{"compound": "amorphous indium gallium zinc oxide with an atomic ratio of In:Ga:Zn = 1:1:4", "system": "O atom (bonded to 4 Zn; 3.21 Å from the defect) at an O vacancy holding two H (charge 0; as two H on metals; the missing O was bonded to 1 Ga and 2 Zn; nearest metals Zn at 1.8 Å, Zn at 1.9 Å, Ga at 2.4 Å, Zn at 3.3 Å and Ga at 3.3 Å)", "method": "HSE06 on r2SCAN geometries", "remark": "such values missed their lab check; a learned potential made the glass", "electric quadrupole coupling constant C_Q of the O-17 nucleus [MHz]": 3.92}
{"compound": "amorphous indium gallium zinc oxide with an atomic ratio of In:Ga:Zn = 1:3:2", "system": "O atom (bonded to 1 In, 1 Ga and 1 Zn; 2.83 Å from the defect) at an O vacancy holding one H (charge -1; as H on metal; the missing O was bonded to 3 Ga; nearest metals Ga at 1.4 Å, In at 2.1 Å, Zn at 2.4 Å, Ga at 3.3 Å and Ga at 3.4 Å)", "method": "LAK on r2SCAN geometries", "remark": "such values missed their lab check; a learned potential made the glass; metals trap two of the electrons, and in HSE06 such forms are almost never as stable as charge +1", "electric quadrupole coupling constant C_Q of the O-17 nucleus [MHz]": 4.56}
{"compound": "amorphous InGaZnO4", "system": "O atom (bonded to 2 In and 2 Ga; 3.52 Å from the defect) at an O vacancy (charge +2; the missing O was bonded to 2 In, 1 Ga and 1 Zn; nearest metals In at 2.3 Å, In at 2.3 Å, Zn at 2.5 Å, Ga at 2.9 Å and Ga at 3.2 Å)", "method": "r²SCAN", "remark": "such values missed their lab check; a learned potential made the glass; the sign means little, as η is near 1", "electric quadrupole coupling constant C_Q of the O-17 nucleus [MHz]": 2.62, "EFG tensor asymmetry": 0.93}
{"compound": "amorphous indium gallium oxide with an atomic In:Ga ratio of 1:1", "system": "O atom (bonded to 3 In and 1 Ga; 3.57 Å from the defect) at an O vacancy holding one H (charge -1; as H on metal; the missing O was bonded to 1 In and 2 Ga; nearest metals Ga at 1.9 Å, Ga at 2.0 Å, In at 2.2 Å, In at 3.1 Å and Ga at 3.2 Å)", "method": "LAK on r2SCAN geometries", "remark": "such values missed their lab check; a learned potential made the glass; it may ionize in a larger cell; metals trap two of the electrons, and in HSE06 such forms are almost never as stable as charge +1", "electric quadrupole coupling constant C_Q of the O-17 nucleus [MHz]": 2.43}